r2SCAN on r2SCAN+rVV10 geometries predicts that a Cl atom (in Cl3Si; bonded to Si, and to Hf of the surface) of the adsorbed product of the step SiCl4 → SiCl3* + Cl* on bare monoclinic HfO2(-111) (coverage 0.76 per nm²) (remark: the product may have lower forms) has a net Bader charge of the chlorine atom in the ground state of -0.74 e, a QTAIM charge of Cl in the presence of the core hole, including the hole's charge of 0.00 e and an adsorbate's uptake of Bader electrons in response to core ionisation (overstates the charge transfer) of 0.16.

r2SCAN on r2SCAN+rVV10 geometries gives a Cl atom (in Cl4HMo; bonded to Mo; 2.3 Å above the adsorbate-free surface's top heavy atom; one of 3 alike) of reacted MoOCl4 (split into Cl4Mo (on H) and O (on Si)) on Si(100)-(2×1):H with H–Si–Si–H dimers (areal coverage of 0.85 per square nanometer) (remark: other products may be lower) a net Bader charge of the chlorine atom in the ground state of -0.49 e, a QTAIM charge of Cl in the presence of the core hole, including the hole's charge of 0.07 e and an adsorbate's uptake of Bader electrons in response to core ionisation (overstates the charge transfer) of 0.16.

r2SCAN on r2SCAN+rVV10 geometries predicts that a Cl atom (bonded to Al, and to Si of the surface; one of 2 alike) of intact adsorbed AlMeCl2 on (111)-oriented CoSi2 with a bare surface ending in the atomic planes Si, Co, Si (areal coverage of 0.91 per square nanometer) (remark: at best metastable, as a reacted form is lower) has a net Bader charge of the chlorine atom in the ground state of -0.78 e, a QTAIM charge of Cl in the presence of the core hole, including the hole's charge of -0.11 e and an adsorbate's uptake of Bader electrons in response to core ionisation (overstates the charge transfer) of 0.43.

r2SCAN predicts that an additional Cl atom in a-W36Si14N50 (in one cell, at the most stable site, with nearby atoms W 2.54, W 2.75, N 2.77, N 2.85, W 3.18 Å away) (remark: a learned potential made the glass) has a net Bader charge of the chlorine atom of -0.65 e, an estimated chlorine partial volume v_Cl of 5.8 Å^3, a difference in total cell moment, with added Cl minus host alone of 0.27 μ_B and a largest single-atom displacement in the host matrix (species: N) of 1.22 Å.

r2SCAN on r2SCAN+rVV10 geometries gives a Cl atom (bonded to W) of intact adsorbed WOCl4 on bare Ir(111) (coverage 0.98 per nm²) (remark: partly dissociated, with a bond stretched by over 18%; at best metastable, as a reacted form is lower; a charge-transfer final state, so the main line may lie higher) a QTAIM charge of Cl in the presence of the core hole, including the hole's charge of 0.05 e and an adsorbate's uptake of Bader electrons in response to core ionisation (overstates the charge transfer) of 0.87.

r2SCAN on r2SCAN+rVV10 geometries predicts that a Cl atom (in AlCl2; bonded to Al) of the adsorbed product of the step AlCl3 → AlCl2* + Cl* on clean W(110) (areal coverage of 0.88 per square nanometer) (remark: the product may have lower forms) has a net Bader charge of the chlorine atom in the ground state of -0.80 e, a QTAIM charge of Cl in the presence of the core hole, including the hole's charge of -0.06 e and an adsorbate's uptake of Bader electrons in response to core ionisation (overstates the charge transfer) of 0.73.

r2SCAN on r2SCAN+rVV10 geometries predicts that a Cl atom (in BCl2; bonded to B) of the adsorbed product of the step BCl3 → BCl2* + Cl* on clean Ta(110) (areal coverage of 0.81 per square nanometer) (remark: the product may have lower forms) has a net Bader charge of the chlorine atom in the ground state of -0.73 e, a QTAIM charge of Cl in the presence of the core hole, including the hole's charge of -0.07 e and an adsorbate's uptake of Bader electrons in response to core ionisation (overstates the charge transfer) of 0.72.

r2SCAN on r2SCAN+rVV10 geometries gives a Cl atom (bonded to 3 Rh of the surface) of the adsorbed product of the step MoOCl4 → MoOCl3* + Cl* on clean Rh(111) (areal coverage of 1.01 per square nanometer) (remark: the product may have lower forms) a net Bader charge of the chlorine atom in the ground state of -0.40 e, a QTAIM charge of Cl in the presence of the core hole, including the hole's charge of 0.00 e and an adsorbate's uptake of Bader electrons in response to core ionisation (overstates the charge transfer) of 0.68.

r2SCAN on r2SCAN+rVV10 geometries predicts that a surface Cl atom (bonded to O of the adsorbate; 0.6 Å above the adsorbate-free surface's top heavy atom) beside reacted O3 (turned into ClO3 (with Cl from the slab, on Si)) on SiO2(101) (α-cristobalite, 4.9 Cl nm⁻²) (areal coverage of 0.61 per square nanometer) (remark: other products may be lower; less sure, as electrons probably drifted into a level that the hole pulls down) has a QTAIM charge of Cl in the presence of the core hole, including the hole's charge of 0.44 e.

r2SCAN on r2SCAN+rVV10 geometries predicts that a Cl atom (bonded to Al) of intact adsorbed AlCl3 on AlN(10-10), with one NH2 on each top Al and one H on each top N (coverage 1.08 per nm²) has a net Bader charge of the chlorine atom in the ground state of -0.81 e, a QTAIM charge of Cl in the presence of the core hole, including the hole's charge of 0.03 e and an adsorbate's uptake of Bader electrons in response to core ionisation (overstates the charge transfer) of 0.14.

r2SCAN on r2SCAN+rVV10 geometries gives a Cl atom (bonded to B, and to Si of the surface; one of 2 alike) of intact adsorbed BCl3 on beta-Si3N4 (10-10) (clean surface) (areal coverage of 0.76 per square nanometer) (remark: at best metastable, as a reacted form is lower; a bond of the surface opens) a net Bader charge of the chlorine atom in the ground state of -0.68 e, a QTAIM charge of Cl in the presence of the core hole, including the hole's charge of 0.00 e and an adsorbate's uptake of Bader electrons in response to core ionisation (overstates the charge transfer) of 0.22.

r2SCAN gives Cl trapped at a vacancy of C in W2C [No. 162] (symmetry-distinct C site of lowest energy, 6 Cl–W and 7 Cl–C contacts) a Cl Bader charge of -0.76 e and a QTAIM atomic basin volume of Cl of 14.4 Å^3.

r2SCAN on r2SCAN+rVV10 geometries gives a Cl atom (bonded to 2 Zn of the surface) of reacted SiCl4 (split into Cl3Si (on O) and Cl (on Zn)) on fluorinated wurtzite-phase ZnO(10-10) carrying 11.9 F/nm² (areal coverage of 0.75 per square nanometer) (remark: the surface is metastable, as it has a lower form; other products may be lower) a net Bader charge of the chlorine atom in the ground state of -0.58 e, a QTAIM charge of Cl in the presence of the core hole, including the hole's charge of 0.07 e and an adsorbate's uptake of Bader electrons in response to core ionisation (overstates the charge transfer) of 0.31.

r2SCAN on r2SCAN+rVV10 geometries predicts that a Cl atom (bonded to Mo, and to Ta of the surface; Cl-Mo 2.44 Å, Cl-surface Ta 2.41 Å; one of 2 alike) of intact adsorbed MoCl5 on distorted cubic TaN(100) without adsorbates (areal coverage of 0.65 per square nanometer) (remark: the thin slab distorts; the surface is metastable, as it has a lower form; may be in another magnetic state) has a net Bader charge of the chlorine atom in the ground state of -0.56 e, a QTAIM charge of Cl in the presence of the core hole, including the hole's charge of -0.03 e and an adsorbate's uptake of Bader electrons in response to core ionisation (overstates the charge transfer) of 0.66.

r2SCAN on r2SCAN+rVV10 geometries gives a Cl atom (bonded to Al of the surface; accepting an H bond from O) of reacted HCl (split into Cl (on Al) and H (on O)) on bare α-Al2O3(1-102) (coverage 0.82 per nm²) (remark: other products may be lower) a net Bader charge of the chlorine atom in the ground state of -0.81 e, a QTAIM charge of Cl in the presence of the core hole, including the hole's charge of 0.02 e and an adsorbate's uptake of Bader electrons in response to core ionisation (overstates the charge transfer) of 0.17.

r2SCAN on r2SCAN+rVV10 geometries gives a Cl atom (bonded to Hf; Cl-Hf 2.31 Å; one of 2 alike) of intact adsorbed HfCl4 on bare diamond(100), with symmetric dimers (2×1) (areal coverage of 0.99 per square nanometer) (remark: a lower magnetic state wasn't used) a net Bader charge of the chlorine atom in the ground state of -0.57 e, a QTAIM charge of Cl in the presence of the core hole, including the hole's charge of 0.10 e and an adsorbate's uptake of Bader electrons in response to core ionisation (overstates the charge transfer) of 0.18.